DFT results

rhombohedral ZrCrCN (R3m) by DFT (PBEsol) (remark: not the ground state) → DOS near E_F (about ±0.2 eV) 0.599 states/eV per atom, average Fermi velocity 2.937 10⁵ m/s, spin polarisation of the electronic states near the Fermi level 52.38 %, G_Hill 158.8 GPa, Young's modulus (Voigt–Reuss–Hill average) 388.2 GPa, elastic stiffness constant C11 441.2 GPa
hexagonal BiInO2 (P6_3/mmc), biaxial ε_∥ = -3.6%, (11-20) plane by hybrid DFT (HSE06) → DOS near E_F (about ±0.2 eV) 0.132 states/eV per atom, average in-plane stress (σ_xx + σ_yy)/2 (tensile > 0) -10.11 GPa
Mo6RuCu (Pm-3) by DFT (PBEsol) → DOS near E_F (about ±0.2 eV) 1.103 states/eV per atom
Mg4PdAl (I422) by WC → DOS near E_F (about ±0.2 eV) 0.322 states/eV per atom
hexagonal Pb5Mg (P-62m) by DFT (PBEsol) → DOS near E_F (about ±0.2 eV) 0.540 states/eV per atom
monoclinic AuTa (P2_1/m), same cell size and shape as VAu by r²SCAN+SOC (remark: doubtful) → DOS near E_F (about ±0.2 eV) 0.668 states/eV per atom
tetragonal MoNb2Hf (P4/mmm), +1.5% shear, axes [001] and [100] by DFT-LDA → DOS near E_F (about ±0.2 eV) 1.232 states/eV per atom, average Fermi velocity 4.126 10⁵ m/s
orthorhombic WNbB2 (Amm2) by DFT (PBEsol) → DOS near E_F (about ±0.2 eV) 0.367 states/eV per atom, average Fermi velocity 5.939 10⁵ m/s, direction-averaged Drude plasma frequency 6.186 eV, bulk resistivity × MFP, directional mean 8.960 10⁻¹⁶ Ω m²
Sr2TiAlO6 (Fm-3m) by DFT (PBEsol) → DOS near E_F (about ±0.2 eV) 0.440 states/eV per atom, G_Hill 104.8 GPa, Young's modulus (Voigt–Reuss–Hill average) 261.7 GPa, elastic stiffness constant C11 308.7 GPa, elastic stiffness constant C12 105.8 GPa, elastic stiffness constant C44 107.1 GPa
trigonal In3Ni2 (P-3m1) by DFT (r2SCAN) → DOS near E_F (about ±0.2 eV) 0.306 states/eV per atom
tetragonal GaNb2PbSb2 (P-4m2), same cell size and shape as GeNb2GaSb2 by DFT (PBEsol) → DOS near E_F (about ±0.2 eV) 0.356 states/eV per atom
monoclinic ZrCu2Na2Te4 (C2/m) by HLE17 → DOS near E_F (about ±0.2 eV) 0.114 states/eV per atom
orthorhombic ZnZr3 (Pmmm) by DFT-LDA → DOS near E_F (about ±0.2 eV) 0.940 states/eV per atom
cubic ZnCoSb (F-43m) by PBEsol+SOC → DOS near E_F (about ±0.2 eV) 0.741 states/eV per atom
hexagonal CSi3 (P-6m2), biaxial ε_∥ = +1.5%, (0001) plane by rSCAN → DOS near E_F (about ±0.2 eV) 0.112 states/eV per atom
hexagonal AgTi6Sb2 (P-62m) by DFT (PBEsol) → DOS near E_F (about ±0.2 eV) 0.853 states/eV per atom, G_Hill 55.34 GPa, Young's modulus (Voigt–Reuss–Hill average) 145.0 GPa, elastic stiffness constant C11 206.4 GPa, elastic stiffness constant C12 105.0 GPa, elastic stiffness constant C13 95.04 GPa
MoCu2Al (P63/mmc) by LDA (VWN) → DOS near E_F (about ±0.2 eV) 1.144 states/eV per atom, spin polarisation of the electronic states near the Fermi level 2.98 %, maximum atom-resolved spin moment 0.099 μB
Rh5Pt (P4/mmm), on the lattice of Pd5Pt by TPSS → DOS near E_F (about ±0.2 eV) 1.590 states/eV per atom
PdIn2 (I4/mcm), +1.6% biaxial strain in the (100) plane, other dimensions held by DFT (PBEsol) (remark: doubtful) → DOS near E_F (about ±0.2 eV) 0.379 states/eV per atom
tetragonal Sn2AlMgBa (I-4m2) by DFT (PBEsol) → DOS near E_F (about ±0.2 eV) 0.398 states/eV per atom
trigonal InAgAu2Sb (P3m1) by DFT (r2SCAN) → DOS near E_F (about ±0.2 eV) 0.369 states/eV per atom, direction-averaged Drude plasma frequency 6.243 eV, basal-plane Drude plasma energy ħω_p 6.543 eV, Drude plasma frequency for light polarized along c 5.596 eV, bulk resistivity × MFP, directional mean 12.62 10⁻¹⁶ Ω m², basal-plane resistivity scaling figure of merit (ρ_0λ) 11.80 10⁻¹⁶ Ω m²
BaTeSe2 (P4mm), +1% biaxial strain in the (001) plane by LAK (remark: doubtful: the k-points may have missed a band edge, or a crossing of bands) → DOS near E_F (about ±0.2 eV) 0.030 states/eV per atom
tetragonal Ga2LuGe2 (I4/mmm), same cell size and shape as LaGa2Ge2 by r²SCAN+D3(BJ)-ATM → DOS near E_F (about ±0.2 eV) 0.353 states/eV per atom
monoclinic Pt3TeS5 (Cm), uniaxially strained by -1.5% along [010] by rev-vdW-DF2 → DOS near E_F (about ±0.2 eV) 0.085 states/eV per atom
trigonal MnW2Se4Te2 (P3m1) by DFT-LDA (remark: not the ground state) → DOS near E_F (about ±0.2 eV) 0.232 states/eV per atom, spin polarisation of the electronic states near the Fermi level 82.53 %, maximum atom-resolved spin moment 1.220 μB
Co3Si2 (R-3m) by DFT (r2SCAN) → DOS near E_F (about ±0.2 eV) 0.611 states/eV per atom, spin polarisation of the electronic states near the Fermi level -57.73 %, maximum atom-resolved spin moment 0.610 μB
orthorhombic AlGaNAs (P222_1), biaxial ε_∥ = -1%, (010) plane by hybrid DFT (HSE06) (remark: doubtful: the average over energy may be far from the value at the Fermi level itself, and can even change the other way) → DOS near E_F (about ±0.2 eV) 0.081 states/eV per atom
trigonal Ga2AgPd2Y (P-3m1) by DFT-LDA → DOS near E_F (about ±0.2 eV) 0.446 states/eV per atom
Fr4BiAsN4 (Fmm2) by DFT (PBEsol) → DOS near E_F (about ±0.2 eV) 0.266 states/eV per atom
orthorhombic BiCoS (Pmn2_1) by DFT (r2SCAN) → DOS near E_F (about ±0.2 eV) 0.283 states/eV per atom
tetragonal Al5Rh3Cu2 (P4/mmm) by vdW-DF3-opt2 → DOS near E_F (about ±0.2 eV) 0.280 states/eV per atom
orthorhombic NbTiC2 (Pmm2) by DFT (r2SCAN) → DOS near E_F (about ±0.2 eV) 0.719 states/eV per atom, average Fermi velocity 2.887 10⁵ m/s